{"formula": "NiTi7V7O24(PO4)", "sg": "P1", "xc": "HSE06", "remark": "the magnetic order is undecided", "magnetic moment [μB/atom]": 0.09}
{"formula": "gamma-TeO2", "sg": "P212121", "xc": "r2SCAN", "magnetic moment [μB/atom]": 0.00}
{"formula": "FeCo3Al2 intermetallic", "sg": "P-3m1", "xc": "r2SCAN", "magnetic moment [μB/atom]": 0.85}
{"formula": "Cs3SeS4", "sg": "P-1", "xc": "r2SCAN+rVV10", "magnetic moment [μB/atom]": 0.00}
{"formula": "chromium hafnium nitride CrHf2N4", "sg": "R3m", "xc": "r2SCAN", "remark": "the magnetic order is undecided", "magnetic moment [μB/atom]": 0.25}
{"formula": "YHfB4", "sg": "P6/mmm", "xc": "r2SCAN", "magnetic moment [μB/atom]": 0.00}
{"formula": "magnesium zinc indium sulfide Mg11Zn4InS16", "sg": "I4/mmm", "xc": "r2SCAN", "magnetic moment [μB/atom]": 0.00}
{"formula": "yttrium bismuth tin telluride Y8Bi5Sn3Te24", "sg": "Cm", "xc": "r2SCAN+rVV10", "magnetic moment [μB/atom]": 0.00}
{"formula": "YAlHf2O7", "sg": "Cmcm", "xc": "r2SCAN", "magnetic moment [μB/atom]": 0.00}
{"formula": "copper indium zirconium selenide CuInZrSe3", "sg": "Cmcm", "xc": "r2SCAN+rVV10", "magnetic moment [μB/atom]": 0.00}
{"formula": "4Hb-tantalum disulfide", "xc": "r2SCAN+rVV10", "remark": "the magnetic order is undecided", "magnetic moment [μB/atom]": 0.00}
{"formula": "Si2P3H", "sg": "Cc", "xc": "r2SCAN", "magnetic moment [μB/atom]": 0.00}
{"formula": "Sr6Ge2V3O16", "sg": "I4/mmm", "xc": "r2SCAN", "remark": "the magnetic order is undecided", "magnetic moment [μB/atom]": 0.11}
{"formula": "Zr4SnB2N2", "sg": "P63mc", "xc": "r2SCAN", "magnetic moment [μB/atom]": 0.00}
{"formula": "barium ytterbium oxide BaYbO2", "sg": "R-3m", "xc": "LDA", "remark": "the magnetic order is undecided", "magnetic moment [μB/atom]": 0.05}
{"formula": "ScHf7TiN11", "sg": "Cm", "xc": "r2SCAN", "remark": "the magnetic order is undecided", "magnetic moment [μB/atom]": 0.00}
{"formula": "Lu2BiO2", "sg": "I4/mmm", "xc": "r2SCAN+rVV10", "magnetic moment [μB/atom]": 0.00}
{"formula": "strontium calcium palladium oxide Sr8Ca7PdO16", "sg": "Cmcm", "xc": "r2SCAN", "magnetic moment [μB/atom]": 0.00}
{"formula": "Ba2ZrSe2S2", "sg": "I4/mmm", "xc": "r2SCAN", "magnetic moment [μB/atom]": 0.00}
{"formula": "Bi7As9O24", "sg": "P1", "xc": "r2SCAN", "magnetic moment [μB/atom]": 0.00}
{"formula": "SnSiO4", "sg": "I41/amd", "xc": "HSE06", "magnetic moment [μB/atom]": 0.00}
{"formula": "V14Mo14O76Te", "sg": "P1", "xc": "r2SCAN+rVV10", "remark": "the magnetic order is undecided", "magnetic moment [μB/atom]": 0.04}
{"formula": "Zr4NiPd11 intermetallic", "sg": "Amm2", "xc": "r2SCAN", "magnetic moment [μB/atom]": 0.00}
{"formula": "Sr4Se3S", "sg": "Pm-3m", "xc": "r2SCAN+rVV10", "magnetic moment [μB/atom]": 0.00}
{"formula": "K6Mo2O9", "sg": "Fm-3m", "xc": "r2SCANh", "magnetic moment [μB/atom]": 0.00}
{"formula": "Mn2Ga2S5", "sg": "P-3m1", "xc": "r2SCAN+rVV10", "magnetic moment [μB/atom]": 0.00}
{"formula": "Cu10Al11SiO23F", "sg": "Pm", "xc": "r2SCAN+U+rVV10", "magnetic moment [μB/atom]": 0.00}
{"formula": "niobium rhodium boride Nb3Rh2B4", "sg": "Immm", "xc": "r2SCAN", "magnetic moment [μB/atom]": 0.00}
{"formula": "cadmium tin telluride CdSn4Te5", "sg": "Immm", "xc": "r2SCAN+rVV10", "magnetic moment [μB/atom]": 0.00}
{"formula": "MgIn2SnAs4", "sg": "I-42m", "xc": "r2SCAN+rVV10", "magnetic moment [μB/atom]": 0.00}
{"formula": "Ni2GeSi", "sg": "Pmc21", "xc": "r2SCAN", "magnetic moment [μB/atom]": 0.00}
{"formula": "Be4CdPo3Te2", "sg": "Imm2", "xc": "r2SCAN", "magnetic moment [μB/atom]": 0.00}